When perovskite SrTiO3:Hf (1 Hf_Ti per 4 f.u.) (film: (110), lattice clamped to: SrRuO3, space group: P1, axes: pseudocubic a ≤ b, single domain, 0 K, fixed strain) is calculated with LDA (remark: the same calculation in r2SCAN+rVV10 missed its lab check; a very soft mode makes the permittivity uncertain normal to the film; for one orientation of the dopants; the cell is polar, so this may be a frozen ferroelectric's response; omits the quantum motion that keeps real SrTiO3 non-polar), the lowest principal value of the static dielectric constant κ is 134, the middle eigenvalue of the static dielectric tensor is 183 and the static relative permittivity εr (maximum principal value) is 288.
When perovskite-type SrTiO3 (single-domain P-1 phase at 0 K, (111) thin film with -2% in-plane biaxial strain, axes apc ≤ bpc ≤ cpc, strain held fixed) is calculated with r²SCAN+rVV10 with PBEsol's Born charges and ε∞ (remark: this method missed its lab check; functionals disagree over twofold along one direction; omits the quantum motion that keeps real SrTiO3 non-polar), the lowest principal value of the static dielectric constant κ is 195, the middle eigenvalue of the static dielectric tensor is 225 and the static relative permittivity εr (maximum principal value) is 458.
When Ruddlesden-Popper Sr4Ti3O10 ((001) film at 0% biaxial strain, space group Cmce, the ideal Ruddlesden-Popper cell's axes a ≤ b, single domain at 0 K and fixed strain) is calculated with r²SCAN+rVV10 with PBEsol's Born charges and ε∞ (remark: this method missed its lab check; its symmetry isn't settled), the lowest principal value of the static dielectric constant κ is 37.8, the middle eigenvalue of the static dielectric tensor is 253 and the static relative permittivity εr (maximum principal value) is 266.
When bismuth- and tantalum-doped TiO2 anatase (1 Bi and 1 Ta in place of titanium in 8 formula units) (most stable configuration found, cell and ions fully relaxed, P1 symmetry, ideal anatase axes (a ≤ b), single-domain response at fixed strain, T = 0 K) is calculated with r²SCAN+rVV10 with PBEsol's Born charges and ε∞ (remark: this method missed its lab check; the cell is polar, so this may be a frozen ferroelectric's response), the lowest principal value of the static dielectric constant κ is 25.4, the middle eigenvalue of the static dielectric tensor is 48.8 and the static relative permittivity εr (maximum principal value) is 55.2.